We ran PET-OMAD-S (machine-learned potential) on YMg5Ca2 (space group I4/mmm, no. 139) and found that its lowest zone-center optical phonon frequency (negative if imaginary) is 75.02 cm^-1.